Simulation summary

- Fe4Pt2Ni (I4mm): PBEsol+DMFT largest lasting moment of a d shell in the paramagnet 2.210 μB, largest instantaneous moment of a d shell 2.579 μB
- Cr2CoNi5 (No. 139): PBEsol+DMFT largest lasting moment of a d shell in the paramagnet 2.128 μB, largest instantaneous moment of a d shell 2.838 μB
- VSn2 (P6222): PBEsol+DMFT largest lasting moment of a d shell in the paramagnet 0.812 μB, largest instantaneous moment of a d shell 2.185 μB, mass enhancement of the quasiparticles 1.742
- Ti4VN4 (No. 87), (001) slab, 6.3 Å thick film: PBEsol+DMFT largest lasting moment of a d shell in the paramagnet 1.663 μB, largest instantaneous moment of a d shell 2.381 μB
- TaVGe (No. 62), (010) slab, 5.1 Å thick film: PBEsol+DMFT largest lasting moment of a d shell in the paramagnet 1.555 μB, largest instantaneous moment of a d shell 2.452 μB, mass enhancement of the quasiparticles 1.982
- FePt2Ni6 (No. 12), (001) slab, 14.4 Å thick film: PBEsol+DMFT largest lasting moment of a d shell in the paramagnet 2.666 μB, largest instantaneous moment of a d shell 2.852 μB
- Mn3CuAl4 (No. 123): PBEsol+DMFT largest lasting moment of a d shell in the paramagnet 2.515 μB, largest instantaneous moment of a d shell 2.933 μB
- CaCo2P2 (No. 129): PBEsol+DMFT largest lasting moment of a d shell in the paramagnet 0.246 μB, largest instantaneous moment of a d shell 1.418 μB, mass enhancement of the quasiparticles 1.319
- Co3Te4 (No. 166): PBEsol+DMFT largest lasting moment of a d shell in the paramagnet 0.451 μB, largest instantaneous moment of a d shell 1.481 μB
- Mo3VS6Se2 (No. 187), Cl substitutional on S (Cl_S) (site 2 of 3), 1 of 18 replaced: PBEsol+DMFT largest lasting moment of a d shell in the paramagnet 0.624 μB, largest instantaneous moment of a d shell 1.909 μB
- Mn2Ga2Sn (P-3m1), (0001) surface, 5.0 Å film: PBEsol+DMFT largest lasting moment of a d shell in the paramagnet 3.355 μB, largest instantaneous moment of a d shell 3.518 μB
- Mn3Si (Fm-3m), Na substituting for Si, 1 in 8: PBEsol+DMFT largest lasting moment of a d shell in the paramagnet 3.155 μB, largest instantaneous moment of a d shell 3.407 μB